Computed values

formula	space group	method	ΔE$_f$ [eV per atom]
trigonal TlAgCeF$_6$	P-31c	r2SCAN meta-GGA	-2.85
orthorhombic LaIrC$_2$	Amm2	r2SCAN meta-GGA	-0.39
trigonal K$_3$CeV$_2$O$_8$	P-3m1	r²SCAN+U	-2.70
hexagonal LiLaTe	P-6m2	r²SCAN+rVV10	-1.22
monoclinic BaRu$_2$O$_8$	C2/m	r2SCAN meta-GGA	-1.27
orthorhombic AgAuZn$_3$	Pnma	r2SCAN meta-GGA	-0.09
monoclinic BaHfH$_6$	P2/c	r2SCAN meta-GGA	-0.48
La2PdO4	Cmce	r2SCAN meta-GGA	-2.84
monoclinic Hg$_2$PBrCl	C2/m	r²SCAN+rVV10	-0.52
trigonal AgV$_2$Br$_6$	P-31m	r²SCAN+U+rVV10	-0.94
monoclinic La$_2$ScZrP$_4$	P2/m	r2SCAN meta-GGA	-1.69
triclinic Bi$_2$AuPuO$_8$	P-1	r²SCAN+U	-1.48